Formula & Space group & Case & Method & Remark & Result \\
\hline
Cs2O & R-3m & +3% shear strain between [0001] and [1-100] & revPBE+D3(BJ) & doubtful: it relaxed to a cell whose proportions differ from the given one's by over 8% & directionally averaged hole effective mass (harmonic mean) 2.659 m_e; strain energy per atom 0.247 meV per atom; shearing stress (τ) 0.067 GPa \\
ordered Ba0.5Sr0.5Hf0.5Zr0.5O3 & P2/m & - & SCAN & doubtful & directionally averaged hole effective mass (harmonic mean) 1.260 m_e \\
ZrSiO4 & I41/a & on the lattice of ZrGeO4 & LDA & doubtful & directionally averaged hole effective mass (harmonic mean) 1.545 m_e \\
InI & - & two-dimensional crystal, -0.5% uniaxial strain in its plane, at right angles to a shortest lattice vector & LDA & doubtful & directionally averaged hole effective mass (harmonic mean) 0.226 m_e \\